Q: What does r2SCAN0 give for the neutral selenium vacancy (5-fold site) in SrLaAgSe3 in No. 63 (cell size N_atoms = 36)?
A: The calculated max. energy gap near E_F is 2.302 eV and the calculated E_gap (HOMO-LUMO) is 2.302 eV.

Q: What does GGA-PBEsol give for the (100) surface plane of CsHO in No. 62 (4.4 Å thick film)?
A: The E_surf is 0.18 J m⁻².